Compound & Case & Method & Remark & ¹¹⁵In NQCC (C_Q) [MHz] \\
\hline
In-Ga-Zn oxide (amorphous, 5:1:3 metal atomic ratio) & In atom (bonded to 5 O; 2.79 Å from the defect) at interstitial H (charge +1; as a hydroxyl; nearest metals Zn at 2.6 Å, In at 2.6 Å, In at 2.7 Å, In at 2.7 Å and In at 2.8 Å) & LAK on r²SCAN geometries & such values missed their lab check, which had only other elements; a learned potential made the glass & -177 \\